{"formula": "Eu1 O1 S1", "sg": "Cmce, no. 64", "xc": "r2SCAN", "remark": "the magnetic order is undecided", "highest magnetic moment on any atom [Bohr magnetons]": 6.08, "spontaneous magnetization [T]": 1.33, "abs(P(E_F)) [%]": 91, "energy of the lowest non-ferromagnetic order relative to the ferromagnetic state [meV per magnetic atom]": 3}
{"formula": "KNiO2", "sg": "C2/m", "xc": "r2SCAN+U", "remark": "the magnetic order is undecided", "highest magnetic moment on any atom [Bohr magnetons]": 0.86}
{"formula": "Ga1 Pd2 U1", "sg": "Pnma, no. 62", "xc": "r2SCAN", "highest magnetic moment on any atom [Bohr magnetons]": 2.47, "spontaneous magnetization [T]": 0.00, "abs(P(E_F)) [%]": 0.0, "energy of the lowest non-ferromagnetic order relative to the ferromagnetic state [meV per magnetic atom]": -7}
{"formula": "ZnMnPt2O6", "sg": "Cmmm", "xc": "r2SCAN", "remark": "the magnetic order is undecided", "highest magnetic moment on any atom [Bohr magnetons]": 2.82, "spontaneous magnetization [T]": 0.32, "abs(P(E_F)) [%]": 77, "energy of the lowest non-ferromagnetic order relative to the ferromagnetic state [meV per magnetic atom]": 2.4}
{"formula": "Ir1 Li1 Pt1 Zn1", "sg": "I4/mmm, no. 139", "xc": "r2SCAN+rVV10", "remark": "the magnetic order is undecided", "highest magnetic moment on any atom [Bohr magnetons]": 0.31, "spontaneous magnetization [T]": 0.07, "abs(P(E_F)) [%]": 16, "energy of the lowest non-ferromagnetic order relative to the ferromagnetic state [meV per magnetic atom]": 0.9}
{"formula": "cerium(III) phosphate", "sg": "I-42m, no. 121", "xc": "r2SCAN+U", "remark": "the magnetic order is undecided", "highest magnetic moment on any atom [Bohr magnetons]": 0.96, "spontaneous magnetization [T]": 0.15, "energy of the lowest non-ferromagnetic order relative to the ferromagnetic state [meV per magnetic atom]": 0.0}
{"formula": "F5 K2 Mo1 Te1", "sg": "P-1, no. 2", "xc": "r2SCAN+U", "highest magnetic moment on any atom [Bohr magnetons]": 1.06, "spontaneous magnetization [T]": 0.00, "energy of the lowest non-ferromagnetic order relative to the ferromagnetic state [meV per magnetic atom]": -4}
{"formula": "Ag2 Cs2 Mn1 Te4", "sg": "I-4m2, no. 119", "xc": "r2SCAN+rVV10", "highest magnetic moment on any atom [Bohr magnetons]": 4.34, "spontaneous magnetization [T]": 0.00, "abs(P(E_F)) [%]": 0.0, "energy of the lowest non-ferromagnetic order relative to the ferromagnetic state [meV per magnetic atom]": -81}
{"formula": "Cu1 Li1 Mn3 O12", "sg": "P1, no. 1", "xc": "PBE", "highest magnetic moment on any atom [Bohr magnetons]": 0.49, "spontaneous magnetization [T]": 0.04, "energy of the lowest non-ferromagnetic order relative to the ferromagnetic state [meV per magnetic atom]": 0.0}
{"formula": "Cu1 F6 Ga1 K1", "sg": "P4/nmm, no. 129", "xc": "r2SCAN", "highest magnetic moment on any atom [Bohr magnetons]": 0.72, "spontaneous magnetization [T]": 0.00, "energy of the lowest non-ferromagnetic order relative to the ferromagnetic state [meV per magnetic atom]": -113}
{"formula": "Cd2 Mn3 O8", "sg": "C2/m, no. 12", "xc": "PBEsol", "highest magnetic moment on any atom [Bohr magnetons]": 2.40, "spontaneous magnetization [T]": 0.24, "energy of the lowest non-ferromagnetic order relative to the ferromagnetic state [meV per magnetic atom]": -6}
{"formula": "Ag4 Ce1 Mg4 Ni1", "sg": "P4/m, no. 83", "xc": "r2SCAN", "highest magnetic moment on any atom [Bohr magnetons]": 1.23, "spontaneous magnetization [T]": 0.09, "abs(P(E_F)) [%]": 28, "energy of the lowest non-ferromagnetic order relative to the ferromagnetic state [meV per magnetic atom]": 3}
{"formula": "Ir1 Na4 O5", "sg": "P-1, no. 2", "xc": "r2SCAN", "highest magnetic moment on any atom [Bohr magnetons]": 1.08, "spontaneous magnetization [T]": 0.00, "energy of the lowest non-ferromagnetic order relative to the ferromagnetic state [meV per magnetic atom]": -26}
{"formula": "Nb2 S4 V1", "sg": "Cc, no. 9", "xc": "r2SCAN+rVV10", "highest magnetic moment on any atom [Bohr magnetons]": 2.20, "spontaneous magnetization [T]": 0.00, "energy of the lowest non-ferromagnetic order relative to the ferromagnetic state [meV per magnetic atom]": -89.5}
{"formula": "MnF2", "sg": "Pa-3", "xc": "PBE", "highest magnetic moment on any atom [Bohr magnetons]": 4.20, "spontaneous magnetization [T]": 0.00, "energy of the lowest non-ferromagnetic order relative to the ferromagnetic state [meV per magnetic atom]": -41.2, "measured": "MnF2 (rutile, P42/mnm): ordered moment 4.98 μB (for Mn, extrapolated to 0 K)"}
{"formula": "tungsten(III) chloride", "sg": "R-3, no. 148", "xc": "r2SCAN+U", "highest magnetic moment on any atom [Bohr magnetons]": 1.91, "spontaneous magnetization [T]": 0.00, "energy of the lowest non-ferromagnetic order relative to the ferromagnetic state [meV per magnetic atom]": -21}